Computed values

r2SCAN predicts that La2ScCu3Sb4 (I-42d) has a density of 7.25 g/cm³, an energy above competing phases of 55 meV/atom and a cohesive energy of 4.19 eV/atom.
HSE06 predicts that Sr3Ca2YAlSn5O18 (P21/m) has a density of 6.04 g/cm³ and an energy above competing phases of 95 meV/atom.
PBEsol predicts that Hf2Ir4InSn (P4/mmm) has a density of 16.98 g/cm³, an energy above competing phases of 35 meV/atom and a states at Fermi level of 0.28 per eV per atom.
r2SCAN gives CdAl3As3Se (R3m) a density of 4.29 g/cm³, an energy above competing phases of 62 meV/atom and a cohesive energy of 3.47 eV/atom.
r2SCAN predicts that BaZnClF3 (Cmc21) has a density of 4.79 g/cm³, an energy above competing phases of 43 meV/atom and a cohesive energy of 4.32 eV/atom.
r2SCAN predicts that Y4C3 (I-43d) has a density of 5.32 g/cm³, an energy above competing phases of 52 meV/atom and a cohesive energy of 6.01 eV/atom.
r2SCAN+rVV10 predicts that Y2BiTe3 (P-4m2) has a density of 7.27 g/cm³, an energy above competing phases of 102 meV/atom, a cohesive energy of 4.41 eV/atom and a states at Fermi level of 0.14 per eV per atom.
r2SCAN+rVV10 gives Rb4Mg3Hg3Te8 (I222) a density of 5.27 g/cm³ and a cohesive energy of 2.60 eV/atom.
r2SCAN gives Ni3ZnSi2 (P6/mmm) a density of 6.41 g/cm³, an energy above competing phases of 31 meV/atom, a cohesive energy of 4.54 eV/atom and a states at Fermi level of 0.48 per eV per atom.
r2SCAN predicts that B2 LiAg has a density of 6.12 g/cm³, an energy above competing phases of 8 meV/atom, a cohesive energy of 2.38 eV/atom and a states at Fermi level of 0.28 per eV per atom. Experiment gives it a density of 5.99 g/cm³ (CsCl type).
r2SCAN+rVV10 predicts that BaPd3Hf4O12 (Im-3) has a density of 9.26 g/cm³, an energy above competing phases of 111 meV/atom and a cohesive energy of 6.57 eV/atom.
r2SCAN predicts that ScAlCTe (Pna21) has a density of 4.37 g/cm³, an energy above competing phases of 348 meV/atom and a cohesive energy of 4.92 eV/atom.
r2SCAN gives Lu2In2Te3Se (R3m) a density of 6.82 g/cm³, an energy above competing phases of 55 meV/atom and a cohesive energy of 3.99 eV/atom.
r2SCAN gives HfZrN2 (P4/mmm) a density of 10.46 g/cm³, an energy above competing phases of 64 meV/atom, a cohesive energy of 7.31 eV/atom and a states at Fermi level of 0.31 per eV per atom.
r2SCAN gives Sc4Ga4Ti8TaNb3Sb4O48 (Cm) a density of 5.34 g/cm³, an energy above competing phases of 37 meV/atom and a cohesive energy of 6.12 eV/atom.
r2SCAN gives alpha-cesium monoantimonide a density of 4.38 g/cm³, an energy above competing phases of -38 meV/atom and a cohesive energy of 2.23 eV/atom. When it is measured, the density is 4.58 g/cm³ (X-ray).
r2SCAN+U gives Ra2CaWO6 (Fm-3m) a density of 8.33 g/cm³ and an energy above competing phases of -85 meV/atom.
rev-vdW-DF2 predicts that WMoSi2P6 (P-3m1) has a density of 4.84 g/cm³ and an energy above competing phases of 29 meV/atom.
PBEsol predicts that AcNiGe3 (I4mm) has a density of 8.71 g/cm³, an energy above competing phases of -56 meV/atom and a states at Fermi level of 0.23 per eV per atom.
r2SCAN predicts that In4Ga3N7 (P31) has a density of 6.66 g/cm³, an energy above competing phases of 45 meV/atom and a cohesive energy of 3.98 eV/atom.
r2SCAN gives Ga2MoO6 (P42/mnm) a density of 5.93 g/cm³, an energy above competing phases of 72 meV/atom and a cohesive energy of 5.16 eV/atom.
r2SCAN gives Sr3AgHBrF3 (Imm2) a density of 4.52 g/cm³, an energy above competing phases of 111 meV/atom and a cohesive energy of 4.21 eV/atom.
r2SCAN predicts that Cu6Pd4Po4Te7 (P-3m1) has a density of 8.88 g/cm³, an energy above competing phases of 128 meV/atom, a cohesive energy of 3.13 eV/atom and a states at Fermi level of 0.59 per eV per atom.
r2SCAN gives NiP2 (Pbca) a density of 4.92 g/cm³, an energy above competing phases of -56 meV/atom, a cohesive energy of 4.24 eV/atom and a states at Fermi level of 0.03 per eV per atom. As measured, NiP2 (phase not stated) has a density of 4.7 g/cm³ (synthesised at 65 kbar).